[DFT-PBEsol] Ti2Pd3 [Cmcm]: theoretical VBM–CBM gap = 0.00 eV
[G0W0 with spin-orbit coupling] Sr2Ti3O8 [Cmmm]: theoretical VBM–CBM gap = 3.20 eV